solid Lu(C10H10F7O2)3(bipy) (C10H10F7O2 has SMILES CC(C)(C)C(=O)C=C([O-])C(F)(F)C(F)(F)C(F)(F)F), molecular crystal, space group P21/c, Z = 4 in the primitive cell, hypothetical structure based on the Dy analogue; r2SCAN-D4//rev-vdW-DF2 (remark: the same calculation in rev-vdW-DF2 missed its lab check on differences between like compounds); static sublimation energy (no vibrations): 177.7 kJ/mol; sublimation enthalpy at 298 K (estimated as the static energy minus 2RT): 172.7 kJ/mol; D4 dispersion part of the static sublimation energy: 122.9 kJ/mol
vitreous Sc2O3, one Kr atom, at one cell's bottleneck, in a ring of 5 Sc and 5 O atoms, centred 1.99 Å from the nearest atom of the undisturbed glass, closest contact Kr to O 2.43 Å; r2SCAN+rVV10 (remark: not checked against measurements; a learned potential made the glass; bonds of the glass change; a lower path may be missing); barrier to permeation (highest point of the easiest path through the glass, relative to the free gas): 5.64 eV; barrier to diffusion (highest point of the easiest path through the glass, relative to the lowest site): 2.98 eV; zero-point correction to the barrier to permeation: 0.03 eV
Pb interstitial in hydrogenated amorphous silicon nitride (a-SiN:H, 20 at.% H), q = +2, ensemble mean over amorphous models, lowest-energy site in each; r²SCAN (remark: the glass is a bond-switching model; the guest binds to a flaw of the glass in some cells); Bader charge of Pb: 1.31 e; net spin moment: 0.0 μB
adsorbate-free Pd(111) surface, ordered monolayer of the phosphonic acid C10H6F17O3P (R-PO(OH)2 → RPO3H* + ½ H2, R = 1H,1H,2H,2H-perfluorodecyl), surface density 3.81 molecules per nm², 1 in each cell; optB88-vdW on rev-vdW-DF2 geometries (remark: this kind of calculation missed its lab check; r2SCAN+rVV10's magnetism here may be an artefact; such changes were mostly too negative; noisy by about 0.05 eV); change in work function on coating: 0.77 eV
aqueous Si-N bond rupture in the Si(OSiH3)2(NH2)-NHSiH3 cluster model of Si oxynitride with H2F3⁻ as the etching species, 3 additional explicit water molecules, 1 M etchant, associative mechanism; r2SCAN-D4/SMD//B3LYP-D4 (remark: this method missed its lab check; probably overstates the barrier, as another protonated group would leave first; ωB97M-V's Si-N barriers are far below those from measured etch rates); Gibbs energy barrier at 25 °C (largest rise from the reactants or any minimum reached first): 49.2 kJ/mol; log10 of the Eyring rate per bond in s⁻¹ (25 °C, 1 mol/L of etchant): 4.2
reaction in which OH⁻, accompanied by N(CH3)4⁺, splits the Si–N bond of the silicon nitride model fragment Si(NH2)(OH)2-N(SiH3)2 in an aqueous medium, explicit solvation by 3 extra waters, 1 molar etchant in preassociated form, associative channel; ωB97M-V/SMD//B3LYP-D4 (remark: this method missed its lab check); Gibbs energy of the reactant complex relative to the separated reactants (25 °C): -15.5 kJ/mol; Gibbs energy of the first transition state relative to the separated reactants (Si-O forms, 25 °C): 41.6 kJ/mol; Gibbs energy of the first intermediate relative to the separated reactants (adduct, 25 °C): 12.7 kJ/mol; Gibbs energy of the second transition state relative to the separated reactants (H transfer, 25 °C): 36.8 kJ/mol; Gibbs energy of the second intermediate relative to the separated reactants (adduct, 25 °C): 2.8 kJ/mol; Gibbs energy of the third intermediate relative to the separated reactants (adduct, 25 °C): -7.0 kJ/mol
zinc-blende silicon carbide, substitutional Cu on the Si site, q = -1, 2 unpaired spins; r²SCAN (remark: rough, as its electronic state depends on the k-points; sensitive to a small gap between the defect's levels); stretching force constant between Cu and C (the nearest C): 6.9 eV/Å²; stretching force constant between Cu and C (the 2nd to 4th nearest C): 4.2 eV/Å²
N-doped Pca2₁ Hf0.5Zr0.5O2 with N substituting on 3.12% of the anion sublattice and compensating O vacancies on 1.56% of O sites, (001) film, -2% biaxial strain, one Hf16Zr16O61N2 SQS, lowest-barrier unconstrained switching path found, 32 f.u.; LDA (remark: not checked against measurements; the path passes a structure below both polar states); switching barrier: 39.9 meV per formula unit
aminated monoclinic HfO2(001) with 3.8 bridging NH2 and 3.8 bridging OH per nm², band of the antisymmetric C-H stretch of CH3 bonded to Si (6 modes per cell) at the reacting site after the step N-H* + SiMe3(NMe2) → N-SiMe3* + HNMe2, cell covering 1.1 square nanometres; GGA-PBEsol (remark: not checked against measurements; the product may have lower forms); infrared intensity (per cell, field normal to the surface): 18 km/mol
α-quartz silica in P3221, no. 154, substitutional Hf on the Si site next to substitutional Hf on the Si site, charge -1, spin 1/2, about C1 symmetry, nucleus: O with 2 Si at 1.61 to 1.62 Å, 3.57 Å from the atom with the most spin; HSE; net p spin on the atom (in its PAW sphere): 0.005 electrons
germanium (100) surface in the 2×1 reconstruction with one bromine atom at each end of every dimer, etch step (*Ge)2(*GeBr)GeBr + HCl(g) → (*Ge)2GeBrCl + *GeHBr (HCl breaking the Ge-Ge dimer bond), computational cell spanning 1.28 nm² in the surface plane; RPBE//r2SCAN+rVV10 (remark: not checked against measurements); adsorption energy before reaction (negative if bound): 0.01 eV; reaction energy (from the separated reactants to the product): 1.47 eV
Ir(C2H4)2Cp adsorbed on Ir(211); optB88-vdW//rev-vdW-DF2 (remark: the same calculation in rev-vdW-DF2 missed its lab check on binding energies; an adsorbate's ring lies on the surface, and has nearly left its metal; some starts fell apart, so it may be short-lived); harmonic free energy of adsorption at 10 Pa (200 °C): -3.41 eV; harmonic free energy of adsorption at 10 Pa (300 °C): -3.11 eV; harmonic free energy of adsorption at 10 Pa (400 °C): -2.81 eV
SnS-type SnSiSeTe monolayer with Si and Te on top and Sn and Se on the bottom, optimized after seeding polar displacements; HSE06 on r2SCAN+rVV10 geometries (remark: not checked against measurements; another form is lower than the polar one); in-plane 2D polarization: 386 pC/m; electrostatic potential step (vacuum above minus below): -0.656 V; effective charge of a metal atom over its polar displacement: 5.7 e
CH2CHCH adsorbed on the mixed aluminum/rhodium-terminated (110) face of RhAl already covered with 5.9 Al(CH3) species per square nanometer, 1.01 nm² of surface per periodic cell; r2SCAN+rVV10//rev-vdW-DF2 (remark: the same calculation in rev-vdW-DF2 missed its lab check on clean surfaces; the layer rearranges into a higher form than its reference, and a lower one may exist; an adsorbed state may be short-lived); formation energy (against CH4(g) and H2(g)): 5.21 eV; change in adsorption energy from the clean surface (positive if weaker): 1.76 eV
gas-phase ligand exchange CpMo(CO)2(allyl) + GeH4 → CpMo(CO)2H + GeH3CH2CHCH2; PBE0-D3(BJ)//ωB97X-D3(BJ) (remark: not checked against measurements); reaction enthalpy at 298 K: 164.1 kJ/mol
RuO(chd) adsorbed on Ru(10-15) precovered with 11.8 O per nm², 1.35 nm² cell, chd: 1,3-cyclohexadiene; RPBE//rev-vdW-DF2 (remark: the same calculation in rev-vdW-DF2 missed its lab check on clean surfaces; the layer rearranges into a higher form than its reference, and a lower one may exist; an adsorbed state may be short-lived; the search may have missed a lower arrangement of the layer); formation energy (against Ru(s), CH4(g), H2O(g) and H2(g)): 9.45 eV
amorphous indium zinc oxide with an atomic In:Zn ratio of 1:3, O atom (bonded to 1 In and 3 Zn; 3.25 Å from the defect) at an O vacancy with one H 3.4 Å away (charge -1; as H on metal; the missing O was bonded to 4 Zn; the metals nearest to the vacant site are In at 1.8 Å, Zn at 1.9 Å, Zn at 1.9 Å, Zn at 2.7 Å and Zn at 3.1 Å); HSE06 on r2SCAN geometries (remark: such values missed their lab check; a learned potential made the glass; it may ionize in a larger cell; metals trap two of the electrons, and in HSE06 such forms are almost never as stable as charge +1); quadrupole coupling C_Q of ¹⁷O: -1.98 MHz
solid V(C16H22Si2) (C16H22Si2 has SMILES C[Si](C)(c1ccccc1)[Si](C)(C)c1ccccc1), 4 formula units per primitive unit cell of the Pnma molecular crystal; rev-vdW-DF2; mean V-C bond length: 2.195 Å; shortest intermolecular C-H contact: 2.67 Å; shortest intermolecular H-H contact: 2.24 Å; shortest intermolecular Si-H contact: 3.38 Å
4-atom aluminum nucleus on the clean InP(110) surface, most stable structure located, not reacted with the substrate; r2SCAN+rVV10 (remark: this method missed its lab check; may include a change of the surface itself; the intact adatom is only metastable; rests on an intact structure that is metastable against reacting with the surface; the flat form isn't level); binding energy per atom against isolated adatoms (positive if bound): 0.48 eV; energy to detach one atom as an isolated adatom: 1.03 eV
amorphous In-Ga-Zn oxide (In:Ga:Zn = 4:1:1), O atom (bonded to 2 In and 1 Ga; 2.85 Å from the defect) at an O vacancy holding one H (charge +1; as H on metal; the missing O was bonded to 3 In; nearest metals In at 2.1 Å, In at 2.2 Å, In at 2.9 Å, In at 3.7 Å and In at 3.7 Å); r²SCAN (remark: such values missed their lab check; a learned potential made the glass); quadrupole coupling C_Q of ¹⁷O: 5.44 MHz; field-gradient asymmetry η: 0.20
MgCl2(10-14) surface, reaction Mg* + 2 Cl* + 2 SMe2(g) → Mg vacancy + MgCl2(SMe2)2(g) at a top Mg atom (originally bonded to 5 Cl), simulation cell with a 1.56 nm² cross-section parallel to the surface; rev-vdW-DF2//r2SCAN+rVV10 (remark: not checked against measurements); overall reaction energy per atom removed: 1.30 eV
O vacancy with added S near the interface of monoclinic HfO2(001) on amorphous SiO2, within monoclinic HfO2, 0.2 Å away from interface no. 1; HSE (remark: one site in one model; the defect moves or rebonds away from this site; not checked against measurements); binding energy (positive if bound) relative to a free S atom (Fermi level at mid-gap of monoclinic HfO2): 1.53 eV
amorphous indium zinc oxide with an atomic In:Zn ratio of 5:1, O atom (bonded to 3 In and 1 Zn; 3.07 Å from the defect) at an O vacancy holding two H (charge 0; as two H on metals; the missing O was bonded to 3 In; nearest metals In at 1.8 Å, In at 2.3 Å, In at 2.4 Å, In at 3.1 Å and In at 3.3 Å); r²SCAN (remark: such values missed their lab check; a learned potential made the glass); quadrupole coupling C_Q of ¹⁷O: 1.37 MHz; field-gradient asymmetry η: 0.85
N-for-O substitution in amorphous HfO2 and amorphous SiO2 sandwiched between TiN(001) electrodes with 1.7 extra O per nm², 5.0 Å from the electrode's outer plane at interface 1 (with the amorphous HfO2), in the amorphous HfO2, at a site bonded to 4 Hf, 8.6×10¹³ per cm²; HSE (remark: one site in one model; not checked against measurements); formation energy at the electrode's Fermi level (against N2 molecules and O2 molecules): 2.32 eV